First-principles data

1. solid C6H18Ge2S (SMILES [CH3][Ge]([CH3])([CH3])[S][Ge]([CH3])([CH3])[CH3]), molecular crystal, space group C2/c, 2 formula units per primitive cell, hypothetical packing copied from the Si analogue: r²SCAN+rVV10//rev-vdW-DF2 (remark: the same calculation in rev-vdW-DF2 missed its lab check on differences between like compounds; melting and decomposition are ignored) log10 of the vapor pressure in Pa (-25 °C) 0.2, log10 of the vapor pressure in Pa (25 °C) 2.8, log10 of the vapor pressure in Pa (75 °C) 4.7, sublimation temperature at a vapor pressure of 1 Torr 283 K
2. amorphous InGaZnO₄, Zn atom (bonded to 5 O; 3.93 Å from the defect) at interstitial H (charge +1; as a hydroxyl; nearest metals Zn at 2.2 Å, In at 2.6 Å, Ga at 2.7 Å, In at 2.8 Å and Ga at 2.9 Å): DFT-r2SCAN (remark: such values missed their lab check; a learned potential made the glass) quadrupole coupling C_Q of ⁶⁷Zn 18.6 MHz, field-gradient asymmetry η 0.44
3. amorphous In-Ga-Zn-O (In:Ga:Zn = 2:1:2), O atom (bonded to 2 In, 1 Ga and 1 Zn; to 3 In and 1 Zn without the defect; 2.96 Å from the defect) at interstitial H (charge -1; as a hydroxyl; nearest metals Zn at 2.4 Å, Ga at 2.5 Å, Ga at 2.6 Å, In at 2.8 Å and Ga at 2.8 Å): DFT-r2SCAN (remark: such values missed their lab check; a learned potential made the glass; the structure isn't a minimum in HSE06; it may ionize in a larger cell; metals trap two of the electrons, and in HSE06 such forms are almost never as stable as charge +1; includes a lasting rearrangement of the glass) quadrupole coupling C_Q of ¹⁷O 2.49 MHz, field-gradient asymmetry η 0.76
4. zincite (zinc(II) oxide), nitrogen-on-oxygen substitution, charge +1, spin 1, about C1 symmetry, nucleus: O with 4 Zn at 1.95 to 1.99 Å, 3.17 Å from the atom with the most spin: DFT-HSE06 (remark: this charge is never the stable one) principal ¹⁷O hyperfine value (smallest in size) 0.69 MHz, principal ¹⁷O hyperfine value (middle in size) 0.87 MHz, principal ¹⁷O hyperfine value (largest in size) -9.30 MHz, core-polarization part of the isotropic ¹⁷O hyperfine coupling 2.71 MHz